At the rev-vdW-DF2 level, CH₃C(CH₃)OH(ads) → CH₃C(CH₂)OH(ads) + H(ads) on the Cu(111) surface (remark: this method missed its lab check) shows an ETS − EIS, with the adsorbed reactant as initial state of 0.47 eV.